Calculations on intermetallic RuCuGa4 (space group Pmmm) with PBE+rVV10L (remark: doubtful: it includes the strain energy of another functional's geometry) yield a ΔHf of -0.1 eV atom⁻¹.
With DFT (PBE), we obtain for Dy7Co3B8 (dysprosium cobalt boride) (space group P6/mmm) a ΔHf of -0.2 eV atom⁻¹.
Calculations on Au3NbSe4 (space group P-43m) with PET-OMAD-S (machine-learned potential) yield a ΔHf of -0.3 eV atom⁻¹.
With PET-OMat-S+D3(BJ) (machine-learned potential), we obtain for In5GaN6 (indium gallium nitride) (space group P31m) a ΔHf of -0.1 eV atom⁻¹.
Calculations on Pb3HfSn2S9 (space group Cmmm) with PET-OMat-S (machine-learned potential) yield a ΔHf of -0.4 eV atom⁻¹.
With MACE-MPA-0 (machine-learned potential), we obtain for a sheet of SnCdO2 a ΔHf of -1.1 eV atom⁻¹.
With DFT (PBE), we obtain for K4AgAuP2 (potassium silver gold phosphide) (space group C2/m) (C2/m ordering, 33% unlike pairs) (remark: doubtful: it includes the strain energy of another functional's geometry) a ΔHf of -0.4 eV atom⁻¹.
With SevenNet-l3i5 (machine-learned potential), we obtain for TaSiC2 (space group P-4m2) a ΔHf of 0.0 eV atom⁻¹.
Calculations on Na6S2O8FCl (space group Fm-3m) with MS2 (remark: doubtful: it includes the strain energy of another functional's geometry) yield a ΔHf of -2.0 eV atom⁻¹.
Calculations on Hf2Si2PI (space group P4mm) with PET-OMat-S (machine-learned potential) yield a ΔHf of -0.6 eV atom⁻¹.
With AM05, we obtain for AlZr6SiC4 (space group P-6m2) (remark: doubtful: it includes the strain energy of another functional's geometry) a ΔHf of -0.8 eV atom⁻¹.
With DFT (PBE), we obtain for SiC (space group P-6m2) a ΔHf of 1.0 eV atom⁻¹. As measured, SiC (phase not stated) has a formation enthalpy of -67 kJ/mol (298 K).
Calculations on ZrMoS5 (zirconium molybdenum sulfide) (space group I4mm) with DFT (PBEsol) yield a ΔHf of -0.5 eV atom⁻¹.
With DFT (r2SCAN), we obtain for ReMoS2Se2 (space group P3m1) (remark: doubtful: it includes the strain energy of another functional's geometry) a ΔHf of -0.5 eV atom⁻¹.
Calculations on Al4P3As (space group Amm2) with DFT (PBE) (remark: doubtful: it includes the strain energy of another functional's geometry) yield a ΔHf of -0.6 eV atom⁻¹.
With DFT (r2SCAN), we obtain for B2NSb (space group P-6m2) (remark: doubtful: it includes the strain energy of another functional's geometry) a ΔHf of 1.6 eV atom⁻¹.
Calculations on ScTaO4 (scandium tantalum oxide) (space group C2/c) with revPBE (remark: doubtful: it includes the strain energy of another functional's geometry) yield a ΔHf of -2.9 eV atom⁻¹.
Calculations on HgGeSb2Te5 (space group P3m1) with PW91 (remark: doubtful: it includes the strain energy of another functional's geometry) yield a ΔHf of -0.1 eV atom⁻¹.
With DFT (PBE), we obtain for SnGe6SeTe6 (space group Cm) a ΔHf of -0.1 eV atom⁻¹.
With DFT (PBE), we obtain for NiNbGe2Si2 (space group C2) a ΔHf of 0.0 eV atom⁻¹.
Calculations on TiPtS4 (titanium platinum sulfide) (space group P2/m) with PBE+D3(BJ) yield a ΔHf of -0.8 eV atom⁻¹.
Calculations on intermetallic Co4PtNi2Al (space group R-3m) with DFT (PBEsol) yield a ΔHf of 0.0 eV atom⁻¹.
Calculations on TiNb2Mo3N6 (space group P3m1) with PET-OMAD-S (machine-learned potential) yield a ΔHf of -1.0 eV atom⁻¹.
With DFT (PBEsol), we obtain for Al8IrCoRh2Ru4 (space group Cmmm) a ΔHf of -0.8 eV atom⁻¹.
With PET-OMAD-S+D3(BJ) (machine-learned potential), we obtain for Sc3In2Al3N8 (scandium indium aluminum nitride) (space group C2/m) (C2/m ordering, 67% unlike pairs) a ΔHf of -1.2 eV atom⁻¹.
With DFT (PBE), we obtain for ZrSiO4 (space group P-4m2) a ΔHf of -2.6 eV atom⁻¹. As measured, ZrSiO4 (zircon, I41/amd) has a formation enthalpy of -2023.8 kJ/mol (298 K).
Calculations on GaAlO3 (gallium aluminum oxide) (space group R3m) with MACE-MPA-0+D3(BJ) (machine-learned potential) yield a ΔHf of -2.6 eV atom⁻¹.
With MACE-MPA-0 (machine-learned potential), we obtain for SiGe (space group Imm2) a ΔHf of 0.0 eV atom⁻¹.
With RPBE, we obtain for NaSH (space group Pbcm) a ΔHf of -0.7 eV atom⁻¹. As measured, NaSH (R-3m) has a formation enthalpy of -236.4 kJ/mol (298 K).
Calculations on ScAlSe3 (scandium aluminum selenide) (space group P63/mmc) with SevenNet-l3i5 (machine-learned potential) yield a ΔHf of -1.1 eV atom⁻¹.
Calculations on VCa2GeO6 (space group P4/mmm) with DFT (PBE) yield a ΔHf of -2.4 eV atom⁻¹.
Calculations on ZnCaPI (space group R3m) with PET-MAD-S 1.6 (machine-learned potential) yield a ΔHf of -1.1 eV atom⁻¹.